First-principles data

MgCp2 adsorbed on bare monoclinic HfO2(001) (coverage 0.95 × 10¹⁴ cm⁻², molecular state) was studied in r2SCAN+rVV10 (remark: partly dissociated, with a bond stretched by over 18%; the surface is metastable, as it has a lower form; a bond of the surface opens), where its shortest C-Hf bond length between adsorbate and surface equals 2.42 angstrom, its shortest Mg-O bond length between adsorbate and surface equals 2.00 angstrom, its largest change in Mg-C bond length on adsorption equals 1.486 angstrom, its largest C-C bond length change, adsorbed minus free molecule equals -0.035 angstrom and its largest change in C-H bond length on adsorption equals 0.017 angstrom.